Simulation summary

compound  space group  system  functional  remark  result
2H-tungsten diselenide  P6₃/mmc  Hᵢ-Nb_W complex, 2H polytype, at the measured lattice, charge 0, C2v symmetry, local vibrational mode: the 2nd highest of 4  RPBE  -  wave number within the harmonic approximation 1354 cm⁻¹
added oxygen atom in amorphous Ru₅₀Zr₅₀  -  in one cell, at the highest saddle of the easiest endless path, with nearby atoms Zr 2.04, Zr 2.04, Ru 2.06 Å away  r2SCAN meta-GGA  a learned potential made the glass  imaginary vibrational frequency of O in the fixed host, lowest of three modes 214 cm⁻¹; rigid-host ν_vib(O) for the middle of the three modes 464 cm⁻¹; O vibrational frequency (frozen host, highest of three modes) 571 cm⁻¹
a single Ru adatom at an A step (with a square microfacet), with Ni in every third site of its edge, of Ru(0001)  -  -  transition-state theory on PBEsol  the same calculation in r2SCAN+rVV10 missed its lab check on barriers; a lower route may have been missed; functionals disagree on its spin; the added element's arrangement is assumed; the prefactor is assumed, and may be tenfold off  push-out rate per path for descending the step at 25 °C 240 s⁻¹; push-out rate per path for descending the step at 100 °C 26000 s⁻¹; push-out rate per path for descending the step at 250 °C 5.7e+06 s⁻¹; push-out rate per path for descending the step at 400 °C 1.1e+08 s⁻¹
amorphous ternary oxide containing indium and gallium in a mole ratio of 2 to 1  -  O atom (bonded to 4 In; 3.08 Å from the defect) at interstitial H (charge +1; as a hydroxyl; nearest metals In at 2.3 Å, In at 2.5 Å, In at 2.8 Å, In at 2.8 Å and In at 2.8 Å)  HSE06 on r2SCAN geometries  such values missed their lab check; a learned potential made the glass  ¹⁷O quadrupole coupling constant (C_Q) 1.48 MHz
diamond cubic silicon  Fd-3m  Te_Si-Al_Si complex, net spin 0 μB at charge +1 and 1 μB at charge 0  HISS  depends on the cell's size; from an extrapolated curve; such barriers missed their lab check, and real ones can be far lower  classical barrier for electron capture at charge state +1 (configuration-coordinate diagram) 0.03 eV
a Si dangling bond (backed by two Si and one O) near the interface of Al2O3 on Si(001)  -  0.6 Å into the Si from interface 2, the lower (001) face of Si against Al2O3, total charge 0, reaction: Si• + HCl → Si-Cl + H  HSE06 hybrid DFT  one path at one site in one model; the released atom ends up bonded, not free; an end point may not be fully relaxed; more than one step, with one saddle converged; not checked against measurements  energy of the transition state with respect to the neutral dangling bond plus free HCl 1.05 eV
a-In–Ga–Zn–O with cation ratio In:Ga:Zn = 3:1:2  -  O atom (bonded to 1 In, 1 Ga and 2 Zn; 3.05 Å from the defect) at an O vacancy holding one H (charge +1; as H on metal; the missing O was bonded to 1 In and 2 Zn; nearest metals Zn at 1.9 Å, Zn at 2.0 Å, In at 2.1 Å, In at 3.3 Å and Ga at 3.4 Å)  LAK on r2SCAN geometries  such values missed their lab check; a learned potential made the glass; the sign means little, as η is near 1  ¹⁷O quadrupole coupling constant (C_Q) -1.89 MHz
ordered Hf₀.₅Zr₀.₅O₂  Pc  Y_Zr-F_O complex, polar orthorhombic phase, Hf and Zr in alternate (001) planes, charge -1, spin 1/2, on the O site with 1 Hf and 2 Zr at a mean 2.11 Å, about C1 symmetry, nucleus: Zr with 6 O at 2.11 to 2.40 Å and 1 F at 2.19 Å, with the most spin  DD-PBE0 on HSE06 geometries  not checked against measurements; this charge is never the stable one  CQ(⁹¹Zr) 22.8 MHz
SiGe:Cd (F-43m, [Cd] = 1.5×10²¹ cm⁻³, 6.25% of the Ge sublattice)  -  ordered alloy, periodic array of neutral dopants, at the undoped r2SCAN lattice, no spin-orbit coupling  TASK on r2SCAN geometries  the same calculation in HSE06 missed its lab check  calculated band gap change of the undoped host at the same hole concentration in a jellium background 0.070 eV; m*h,opt of the undoped host at matched carrier density with jellium compensation 0.367 m₀; unscreened intraband plasma energy ħω_p of the undoped host cell charged with an equal number of holes in jellium 3.32 eV
VN  Fm-3m  in tension along [100], other stresses relaxed  r2SCAN meta-GGA  in r2SCAN the structure is unstable, or nearly so, even before it's strained; run without spin, though a magnetic state lies lower at the highest stress  true stress σ at a tensile strain of 1% 5.44 GPa; true stress σ at a tensile strain of 2.5% 12.5 GPa; true stress σ at a tensile strain of 5% 21.5 GPa; true stress σ at a tensile strain of 7.5% 27.4 GPa; true stress σ at a tensile strain of 10% 30.9 GPa; true stress σ at a tensile strain of 12.5% 32.7 GPa
orthorhombic titanium disilicide  Fddd  Sc diffusing by the vacancy mechanism, on Ti's site, paired with a vacancy of Ti, axes a < b < c  optB86b-vdW on r2SCAN geometries  not checked against measurements; an upper bound; activation energies built on it missed their lab check  Em along [101] 3.79 eV; upper bound on the 3D migration barrier 3.84 eV; energy of the highest solute–vacancy exchange transition state above the lowest-energy solute–vacancy pair 3.49 eV
a-In–Ga–Zn–O with cation ratio In:Ga:Zn = 5:1:6  -  O atom (neighbours Zn at 1.91 Å (which has 4 O), Zn at 2.06 Å (4 O), Zn at 2.07 Å (4 O), In at 2.14 Å (2 O); 3.1 Å from the defect) at an O vacancy holding one H (charge 0; as H on metal; the missing O was bonded to 2 In and 2 Zn; nearest metals In at 1.6 Å, In at 2.1 Å, Zn at 2.3 Å, Zn at 3.1 Å and Zn at 3.5 Å)  LAK on r2SCAN geometries  a learned potential made the glass; it may ionize in a larger cell; this form is never the stable one in HSE06  Ns↑ − Ns↓ in the atom's PAW sphere 0.005 electrons; l = 1 projected spin population in the atom's PAW augmentation sphere 0.056 electrons
Ge(100)-(2×1), with one OH and one H on each dimer, and every OH on the same side of the row  -  N atom (in F2N; bonded to 2 F, and to Ge of the surface) of reacted NF3 (split into F2N (on Ge) and F (on Ge)), coverage 0.78 per nm²  r2SCAN+rVV10  other products may be lower  shortest N–F bond length 1.41 angstrom; max. N-F bond distance 1.42 angstrom; N–Ge(surf) bond length 1.97 angstrom; height along the surface normal, measured from the adsorbate-free slab's topmost heavy atom -0.8 angstrom
a free-standing (001) film of 6 cation layers cut from antipolar orthorhombic (Pbca) ZrO2  -  indexed on a 10.1 × 5.3 × 5.1 Å cell, at -3% biaxial strain, bare  r2SCAN on r2SCAN+rVV10 geometries  not checked against measurements; it may have no barrier to the lower form; only metastable  E_surf (mean of both faces, relative to the equally strained crystal) 1.76 J/m²; energy difference ΔE relative to the undeformed monoclinic (P21/c) bulk crystal 602.5 meV per cation; vacuum-level difference ΔE_vac between the two sides (absolute value) 0.00 eV
reactant complex of the gas-phase abstraction Ru(C2H5)Cp(CO)2 + O → Ru(C2H4)Cp(CO)2 + OH  -  triplet  PBE0-D3(BJ)//ωB97X-D3(BJ)  not checked against measurements  H_rel (298 K, separated reactants as zero) -34.2 kJ mol⁻¹
NbN  P-6m2  interstitial Ag  optB86b-vdW on r2SCAN geometries  not checked against measurements; a lower, disordered structure isn't counted  solution energy of Ag relative to bulk Ag 13.24 eV
cubic trimolybdenum silicide  Pm-3n  Y diffusing by the vacancy mechanism, on Mo's site, paired with a vacancy of Mo  r2SCAN meta-GGA  not checked against measurements; activation energies built on it missed their lab check  Em along [010] 4.54 eV; upper bound on the 3D migration barrier 4.62 eV; energy of the highest solute–vacancy exchange transition state above the lowest-energy solute–vacancy pair 4.54 eV
alpha-quartz silica  P3₂21  N_O-Al_Si complex, in its lowest form at each charge  HSE06 hybrid DFT  the pair may not be bound; the supercell may bias an open shell's anisotropy; not checked against measurements  strain derivative of the defect formation energy, dE_f/dε, for biaxial tension in the (001) plane, q = -1, EF at the VBM -57 meV/%; strain derivative of the defect formation energy for uniaxial stress along [100] (tensile strain positive), charge state -1, EF at the VBM, minimum over defect orientations -42 meV/%; max. dE_f/dε over orientations (uniaxial stress ∥ [100], tensile ε > 0, q = -1, EF = E_VBM) -11 meV/%
reaction Ir(C2H4)2(Cp)* → Ir(C2H4)(Cp)* + C2H4* on Ir(211)  -  -  harmonic transition-state theory on r2SCAN+rVV10//rev-vdW-DF2  the same calculation in rev-vdW-DF2 missed its lab check on barriers; an adsorbate's ring lies on the surface, and has nearly left its metal; it probably has a faster way to split; only an estimate, as no saddle converged; further bonds break past the saddle  log10(k1/s⁻¹), forward step, T = 200 °C 9.8; log10(k1/s⁻¹), forward step, T = 300 °C 10.3; log10(k1/s⁻¹), forward step, T = 400 °C 10.7; log10 of the site-normalized backward rate constant in s⁻¹ at unit coverages, 300 °C 6.8
gaseous V(iPr)Cl3  -  name: trichloro(isopropyl)vanadium  CCSD(T)//ωB97X-D3(BJ)  not checked against measurements; this method's vertical and adiabatic electronic energies are in an impossible order, so at least one is poor  adiabatic ionization energy (rearranged cation) 8.52 eV
wurtzite zinc oxide  -  V_Zn-Si_Zn complex, charge 0, C1 symmetry, local vibrational mode: the 3rd highest of 5 found about its light atoms  HSE06 at r2SCAN's lattice  its lab check passed, but had no case like this; further local modes may be missing  wave number within the harmonic approximation 821 cm⁻¹
N vacancy close to the GaN(0001)/HfO₂ interface  -  3.5 Å into the GaN from interface 2, the N face, (000-1), of GaN against HfO2, at a site bonded to 4 Ga  HSE06 hybrid DFT  one site in one model; this method missed its lab check; includes rebonding  ΔQ between the relaxed geometries of charge states +3 and +1 7.7 amu^½ Å
interstitial Si near the interface of HfO2/SiO2 on Si(001)  -  2.5 Å into the amorphous HfO2 from interface 2, the first interface of SiO2 with HfO2, bonded to 1 Hf + 3 O at charge +2, bonded to 1 Hf + 3 O at charge 0, Fermi level at the VBM of Si, against Si  HISS  one site in one model; not converged with the cell's size; not checked against measurements  E^f (q = 0) 2.16 eV
perovskite SrZrO3 with 1 Zn for Zr and 1 O vacancy in 8 formula units  -  lowest arrangement found, stress-free, space group P1  DFT (PBEsol)  not checked against measurements  lowest Γ-point optical phonon frequency (39-atom cell, no LO-TO splitting) 59 cm⁻¹; frequency of the highest zone-center optical mode (39 atoms per cell, no LO/TO splitting) 790 cm⁻¹
Ca/Mo co-substituted Pca2₁ ZrO₂ (Ca on 6.25% of cation sites, Mo on 6.25% of cation sites)  -  stress-free, one quasi-random Zr28Ca2Mo2O64 cell  r2SCAN+rVV10  -  volume/cation 34.04 Å^3; average polar anion displacement relative to the fluorite structure 0.276 angstrom
aqueous cleavage of the Si-O bond of Si(OSi(OH)3)F2-OSi(OH)3 (a cluster model of SiO2) by acid hydrolysis with H3O⁺  -  3 further explicit waters, etchant at 1 mol/L, associative path  ωB97M-V/SMD//B3LYP-D4  this method missed its lab check; probably too high, as the hydronium must stay beside the bond  G(reactant complex) − G(separated reactants) at 25 °C 27.1 kJ mol⁻¹; G(TS1) − G(separated reactants) for Si–O formation at 25 °C 56.9 kJ mol⁻¹; ΔG(INT1, adduct) at 25 °C relative to separated reactants 55.2 kJ mol⁻¹; G_rel of the 2nd TS (H transfer, 25 °C, reference: reactants at infinite separation) 77.9 kJ mol⁻¹; Gibbs free energy of the second intermediate (adduct) relative to the separated reactants at 25 °C 74.3 kJ mol⁻¹; Gibbs free energy change at 25 °C from the isolated reactants to the third transition state (transfer of hydrogen) 77.3 kJ mol⁻¹
individual W adatom on Cu(100) in the presence of 0.25 ML of coadsorbed N  -  -  r2SCAN+rVV10  not checked against measurements; the adatom is metastable, as it's lower once it enters or rearranges the surface; the added element's arrangement is assumed  lowest hopping diffusion barrier 1.640 eV
cubic platinum dialuminide  Fm-3m  interstitial B (Bᵢ) diffusion, at rest B takes a site of Pt and pushes that atom out, at the highest saddle for diffusion in three dimensions, B next to 2 Al and 2 Pt  r2SCAN meta-GGA  -  lower vibrational energy ħω of B perpendicular to the migration path (host atoms fixed) 96 meV; higher vibrational energy ħω of B perpendicular to the migration path (host atoms fixed) 99 meV
amorphous ternary oxide containing indium and zinc in a mole ratio of 1 to 5  -  O atom (bonded to 3 Zn; to 4 Zn without the defect; 2.07 Å from the defect) at interstitial H (charge -1; as a hydroxyl; nearest metals Zn at 2.4 Å, Zn at 2.4 Å, Zn at 2.5 Å, Zn at 2.6 Å and Zn at 2.6 Å)  HSE06 on r2SCAN geometries  such values missed their lab check; a learned potential made the glass; it may ionize in a larger cell; metals trap two of the electrons, and in HSE06 such forms are almost never as stable as charge +1; includes a lasting rearrangement of the glass  ¹⁷O quadrupole coupling constant (C_Q) 3.26 MHz
A-type lanthanum oxide  -  V_O-Si_La complex, charge 0, spin 1/2, on the O site with 4 La at a mean 2.39 Å, about Cs symmetry, nucleus: Si with 3 O at 1.71 to 1.74 Å, part of the defect, 3.96 Å from the atom with the most spin  r2SCAN on HSE06 geometries  this charge is never the stable one  spin density integrated over the atom's Voronoi cell 0.015 electrons
wurtzite aluminum nitride  -  Mo_Al, charge 0, spin 1/2, about Cs symmetry, nucleus: Al with 4 N at 1.87 to 1.91 Å, 3.3 Å from the atom with the most spin, mean of 2 alike  DD-PBE0 on HSE06 geometries  the ground state is unsure  spin density integrated over the atom's Voronoi cell 0.003 electrons
hydroxyl-terminated α-Al₂O₃(0001) (15.3 μ-OH/nm²)  -  band of the symmetric Al-C stretch of CH3 bonded to Al (3 modes per cell) at the reacting site after the step O-SiMe3* + Al2Me6 → O-Al2Me5* + SiMe4 (earlier: SiMe3(NMe2) binds at O-H and loses NMe2 as HNMe2), 1.4 nm² cell  DFT (PBEsol)  the product may have lower forms  mean bond distance of the stretching bonds 1.990 angstrom